LAK gives Y2RuAlO6 (space group Fm-3m) a total magnetic moment per atom of 0.10 μ_B/atom.